BeK₂Rb₂As₂, (112̄0)-oriented film, approximately 8 Å thick, indexed in the unit cell of the ordered structure
functional: PBEsol
electron affinity χ: 2.45 eV

orthorhombic ordered Si₀.₅Sn₀.₅ (001) (Fmmm, no. 69), H-terminated 5.5 Å slab
functional: HSE06
electron affinity χ: 3.78 eV

tetragonal Al₂SiS (110) (I4̄2d, no. 122), 3.9 Å thick film
functional: PBEsol
electron affinity χ: 3.94 eV

monoclinic In₂CuSe₃Cl (010) (Cm, no. 8), 10.2 Å thick film
functional: r2SCAN
electron affinity χ: 4.46 eV

MgCu2Se2 (R-3m), (11-20) surface, 3.9 Å film
functional: HSEsol
electron affinity χ: 3.29 eV

monoclinic Bi₂Sr₂O₂Te₃ (010) (C2/m, no. 12), 4.2 Å thick film
functional: vdW-DF2
electron affinity χ: 3.63 eV

16H polytype of cadmium diiodide (P6₃mc, no. 186), nanosheet, 1 ML
functional: rev-vdW-DF2
electron affinity χ: 4.10 eV

Ga2Al3PAs4 (R3m), (11-20) surface, 4.0 Å film
functional: PBEsol
electron affinity χ: 3.79 eV

tetragonal Zn₃Se₂Te (100) (I4̄m2, no. 119), 8.2 Å thick film
functional: PBEsol
electron affinity χ: 3.73 eV

rhombohedral InZnAsTe (112̄0) (R3m, no. 160), 10.7 Å thick film
functional: r2SCAN+rVV10
electron affinity χ: 4.12 eV

orthorhombic Bi₂S₂Se (010) (Immm, no. 71), 13.8 Å thick film
functional: rev-vdW-DF2
electron affinity χ: 4.53 eV

RbNaS (P4/nmm), (100) surface, 4.7 Å film
functional: SCAN
electron affinity χ: 0.80 eV

monoclinic ZrCu₂Na₂S₄ (001) (C2/m, no. 12), 6.5 Å thick film
functional: vdW-DF-cx
electron affinity χ: 2.69 eV

monoclinic PdTeI₂ (P2₁/m, no. 11), nanosheet, 1 ML
functional: optB88-vdW
electron affinity χ: 5.45 eV

HfTeSe₄, S_{Se} (next to 2 Hf and 1 Te) in a sheet, substituted fraction x = 1/24
functional: AM05
electron affinity χ: 4.58 eV

monoclinic Al₂Ga₃NP₄ (010) (Cm, no. 8), 7.5 Å thick film
functional: rMS-RPBEl
electron affinity χ: 3.79 eV

monoclinic Sn₃TiS₃Se₅ (Pm, no. 6), nanosheet, 1 ML
functional: rVV10
remark: doubtful
electron affinity χ: 6.04 eV

orthorhombic HfSr₂S₄ (100) (Pbam, no. 55), 10.9 Å thick film
functional: r2SCAN
electron affinity χ: 3.40 eV

hexagonal Al₃As₂Sb (101̄0) (P6₃mc, no. 186), 3.6 Å thick film
functional: WC
electron affinity χ: 3.41 eV

tetragonal rutile tin(IV) oxide (101), 5.3 Å thick film
functional: PBEsol
electron affinity χ: 6.40 eV
experiment: SnO2 (P42/mnm): electron affinity 4.8 eV

Sn2HfF8, neutral Sn vacancy in a sheet, 33-atom cell
functional: r2SCAN
electron affinity χ: 2.85 eV

tetragonal ordered Sn₀.₈Ge₀.₂Te (100) (I4, no. 79), 14.7 Å thick film
functional: LDA
electron affinity χ: 4.06 eV

rhombohedral In₅NAs₃Sb (112̄0) (R3m, no. 160), 4.2 Å thick film
functional: r2SCAN
electron affinity χ: 3.71 eV

tetragonal Sn₄CdTe₅ (110) (I4, no. 79), 13.9 Å thick film
functional: PBEsol
electron affinity χ: 4.17 eV

monoclinic SbAsO₃ (P2₁/c, no. 14), nanosheet, 3L
functional: r2SCAN+rVV10
electron affinity χ: 2.07 eV

orthorhombic PtCaAs (110) (Pmc2₁, no. 26), 3.9 Å thick film
functional: r2SCAN
electron affinity χ: 2.19 eV

Mn₂CdBr₆, V_{Cd}⁰ in a sheet, 36 atoms per supercell
functional: HSEsol
electron affinity χ: 6.89 eV

CdBr2 (P63mc), sheet, 4 layers
functional: HSE06+D3
electron affinity χ: 3.89 eV

rhombohedral VHfCr₂N₄ (112̄0) (R3m, no. 160), 6.0 Å thick film
functional: r2SCAN
remark: doubtful
electron affinity χ: 3.75 eV

PbClBr (Pnma), (110) surface, 3.9 Å film
functional: BLYP
electron affinity χ: 3.58 eV

tetragonal Hg₄CdSSe₄ (100) (I4̄m2, no. 119), 6.4 Å thick film
functional: LDA
electron affinity χ: 4.71 eV

In5AsSb4 (Cm), (010) surface, 9.1 Å film
functional: r2SCAN+D3(BJ)-ATM
electron affinity χ: 3.76 eV